DFT results

crystal & symmetry & case & functional & remark & surface energy per unit area [J m-2] \\
\hline
AuIrTi$_4$ & P4/mmm & (101) face, 11.6 Å film & HSE06 & doubtful: it includes the strain energy of another functional's geometry & 2.38 \\
PdRh$_2$La$_2$ & P4/mbm & (100) face, 3.7 Å film & GGA-PBEsol & - & 1.18 \\
ZnV$_2$N & R$\bar{3}$m & (11$\bar{2}$0) face, 7.1 Å film & HSE06 & doubtful: it includes the strain energy of another functional's geometry & 2.29 \\
Sr4CaO5 & I4/m & (110) surface, 16.9 Å film & HSE06 & - & 0.92 \\